Computed values

Q: What does HSE06 give for tetragonal MgScGe$_{2}$ (P4/mmm, #123)?
A: The ΔH$_{f}$ is -0.43 eV/atom.